Q: What does r²SCAN molecular dynamics give for the recoil ejection of CuCl from the surface of initially bare Cu(111), then modified (added Cl: 4.6 per nm²) (kick along the outward normal to the group CuCl as a whole with ligands that it shared with its neighbours, which has 9 Cu-Cu and 2 Cl-Cu bonds to the surface and whose Cu lies 1.82 Å below the highest atom, 0.66 nm² cell at 0 K, one trajectory after a recoil of 5.135 eV)?
A: The F_restoring on CuCl at t = 182.85 fs is 0.43 eV/Å.